Computed values

| formula | case | method | remark | initial-state O 1s binding-energy shift (relative to its element's mean in the defect-free film) [eV] | initial-state O 1s binding-energy shift (relative to the same atom without the defect) [eV] |
|---|---|---|---|---|---|
| low-density non-crystalline InGaZnO₄ (mass density 5.24 g/cm³) | O atom (bonded to 2 In, 1 Ga and 1 Zn; 2.74 Å from the defect) at an O vacancy (charge +2; the missing O was bonded to 1 In, 1 Ga and 1 Zn; nearest metals In at 2.2 Å, Zn at 2.7 Å, Ga at 2.8 Å, Zn at 3.0 Å and Zn at 3.2 Å) | r²SCAN | not checked against measurements; a learned potential made the glass; without the cell's charged background, about 0.2 eV higher per unit of positive charge; with the core hole its sign may differ | 0.35 | 0.25 |